1T-hafnium disulfide, Cl at an interstitial site
functional: DD-RSH-CAM
remark: a lower state may be missing; the guest may have taken a host atom's site; this method missed its lab check
transition level (+1/-1) above E_v: 1.49 eV
transition level (+1/-1) below E_c: 0.56 eV

β-silicon nitride, substitutional Sb impurity at the N site, at the N site with 3 Si neighbors (average distance 1.74 Å), spin moment 1 μB in the +3 charge state and 0 μB in the +2 charge state, with the +2 charge state in a metastable structure
functional: r²SCAN
remark: it has rearranged away from the named sites; this method missed its lab check
triple donor level (+3/+2) above E_v: 0.02 eV
triple donor level (+3/+2) below E_c: 4.97 eV

2H-molybdenum diselenide, substitutional C impurity at the Se site
functional: r²SCAN+rVV10 with HSE06 band edges
acceptor level (0/-1) above E_v: 0.82 eV
acceptor level (0/-1) below E_c: 0.57 eV

α-tin monoxide (P4/nmm), substitutional In impurity at the Sn site
functional: r²SCAN+rVV10 with HSE06 band edges + a hydrogenic model with r²SCAN's band mass
remark: an unsure finite-size correction; this method missed its lab check
acceptor level (0/-1) above E_v: 0.11 eV
acceptor level (0/-1) below E_c: 0.16 eV

c-silicon, Au substitutional, M_tot = 1 μ_B at q = 0, M_tot = 0 μ_B at q = -1
functional: DD-r²SCAN
remark: the spin is unsure
acceptor level (0/-1) above E_v: 0.62 eV
acceptor level (0/-1) below E_c: 0.53 eV
experiment: Si (Fd-3m): defect level above the valence band 0.57 eV (for Au, acceptor (0/-)), defect level below the conduction band 0.55 eV (for Au, acceptor)

cuprite (cuprous oxide), substitutional Ta impurity at the Cu site
functional: r²SCAN with HSE06 band edges
remark: spin-orbit coupling matters here, and is left out; less sure for a partly filled d or f shell; a charge may not be stable
double acceptor level (-1/-2) above E_v: 1.98 eV
double acceptor level (-1/-2) below E_c: 0.05 eV

corundum-type gallium oxide, Cu at an interstitial site
functional: DD-RSH-CAM + a hydrogenic model with r²SCAN's band mass
remark: a lower state may be missing; less sure for a partly filled d or f shell; the host's gap may be too wide; this method missed its lab check
donor level (+1/0) above E_v: 5.89 eV
donor level (+1/0) below E_c: 0.02 eV

diamond-cubic germanium, Cu substitutional, M_tot = 1 μ_B at q = 0, M_tot = 2 μ_B at q = -1
functional: HISS
remark: the spin is unsure; this method missed its lab check
acceptor level (0/-1) above E_v: 0.15 eV
acceptor level (0/-1) below E_c: 0.91 eV
experiment: Ge (Fd-3m): defect level above the valence band 0.041 eV (for Cu, acceptor), defect level below the conduction band 0.26 eV (for Cu, acceptor)

cubic SrTiO3 (Pm-3m), interstitial Ni
functional: DD-RSH-CAM
remark: a lower state may be missing; less sure for a partly filled d or f shell; this method missed its lab check
double donor level (+2/+1) above E_v: 3.15 eV
double donor level (+2/+1) below E_c: 1.12 eV
donor level (+1/0) above E_v: 3.91 eV
donor level (+1/0) below E_c: 0.36 eV

monoclinic hafnium oxide, H at an interstitial site next to H at an interstitial site, total spin moment of 1 μB in the +1 charge state and 0 μB in the 0 charge state, with a metastable structure in the 0 charge state
functional: HISS
remark: one charge is never the lowest (negative U); this method missed its lab check
donor level (+1/0) above E_v: 6.24 eV
donor level (+1/0) below E_c: 0.34 eV

2H-MoS2 (P63/mmc), Re on Mo's site
functional: DD-RSH-CAM
remark: spin-orbit coupling matters here, and is left out; less sure for a partly filled d or f shell
donor level (+1/0) above E_v: 0.93 eV
donor level (+1/0) below E_c: 0.54 eV

amorphous InGaZnO4 containing an O_i defect, site forming a peroxide in charge state 0, one O bonded to two Ga (1.91 and 2.08 Å), the other to Zn (2.00 Å) and In (2.17 Å)
functional: HSE06 (relaxed in HSE06)
remark: a learned potential made the glass; not checked against measurements, and a related check on crystals missed; one site in one model; includes a lasting rearrangement of the glass
transition level (0/-2) above E_v: 1.39 eV

substitutional nitrogen on the sulfur sublattice of a suspended 2H-WS2 monolayer at 2% compressive biaxial strain
functional: HSE06
remark: such values missed their lab check
acceptor level (0/-1) above E_v: 0.92 eV
acceptor level (0/-1) below E_c: 1.63 eV
ε(0/-1) vs. vacuum: -5.11 eV

boron carbide (B4C) (Cm), substitutional S impurity at the C site, 2a site, CN = 6 (B), d_avg = 1.74 Å
functional: r²SCAN with HSE06 band edges
remark: the host's gap may be too narrow
transition level (+2/0) above E_v: 1.88 eV
transition level (+2/0) below E_c: 1.92 eV
acceptor level (0/-1) above E_v: 3.05 eV
acceptor level (0/-1) below E_c: 0.75 eV
double acceptor level (-1/-2) above E_v: 3.33 eV
double acceptor level (-1/-2) below E_c: 0.46 eV

Nb on W's site in free-standing monolayer 2H-WTe2
functional: rev-vdW-DF2
remark: depends on the cell's size; a carrier spreads over the cell; such values missed their lab check
acceptor level (0/-1) above E_v: 0.35 eV
acceptor level (0/-1) below E_c: 0.75 eV
ε(0/-1) vs. vacuum: -4.55 eV

B3 aluminum arsenide, substitutional O impurity at the As site, energetically preferred configuration in each charge state
functional: HSE06
remark: not checked against measurements
donor level (+1/0) above E_v: 1.41 eV
∂(ε(+1/0) − E_VBM)/∂P: -15 meV/GPa
d[E_C − ε(+1/0)]/dP: -5 meV/GPa

cubic indium oxide, Ag at an interstitial site
functional: HSE06
remark: a lower state may be missing; less sure for a partly filled d or f shell; a charge may not be stable; the carriers may be the host's own; the host's gap may be too narrow; this method missed its lab check
triple donor level (+3/+2) above E_v: 0.17 eV
triple donor level (+3/+2) below E_c: 2.43 eV

2H-WSe2 (P63/mmc), interstitial Co
functional: G0W0 from r²SCAN + r²SCAN+rVV10 relaxation energies
remark: a lower state may be missing; less sure for a partly filled d or f shell; a charge may not be stable; a doubtful quasiparticle; not converged with the cell's size; not checked against measurements
acceptor level (0/-1) above E_v: 0.93 eV

zinc-blende gallium phosphide, P-site vacancy, energetically preferred configuration in each charge state
functional: r²SCAN
remark: not checked against measurements
transition level (+1/-1) above E_v: 0.87 eV
∂(ε(+1/-1) − E_VBM)/∂P: -43 meV/GPa
d[E_C − ε(+1/-1)]/dP: 24 meV/GPa

hexagonal gallium nitride, Ru at an interstitial site, energetically preferred configuration in each charge state
functional: r²SCAN
remark: the spin is unsure; not checked against measurements
transition level (+2/0) above E_v: 1.91 eV
∂(ε(+2/0) − E_VBM)/∂P: 22 meV/GPa
d[E_C − ε(+2/0)]/dP: 13 meV/GPa

alpha-Al2O3 (R-3c), Li on Al's site, in its lowest form at each charge
functional: HSEsol
remark: not checked against measurements
acceptor level (0/-1) above E_v: 1.30 eV
∂(ε(0/-1) − E_VBM)/∂P: 1 meV/GPa
d[E_C − ε(0/-1)]/dP: 49 meV/GPa

ordered InAs0.25P0.75 (P-43m), C at an interstitial site, alloy with ordered site occupancies
functional: DD-RSH-CAM
remark: a lower state may be missing; this method missed its lab check
donor level (+1/0) above E_v: 0.60 eV
donor level (+1/0) below E_c: 0.58 eV

zinc-blende Ge0.5Si0.5 (F-43m), substitutional Ru impurity at the Ge site
functional: G0W0 from r²SCAN + r²SCAN relaxation energies
remark: less sure for a partly filled d or f shell; not converged with the cell's size; not checked against measurements
acceptor level (0/-1) above E_v: 1.03 eV

Si2N2O (Cmc21), B on Si's site, in its lowest form at each charge
functional: DD-r²SCAN
remark: not checked against measurements
acceptor level (0/-1) above E_v: 2.01 eV
∂(ε(0/-1) − E_VBM)/∂P: 12 meV/GPa
d[E_C − ε(0/-1)]/dP: 51 meV/GPa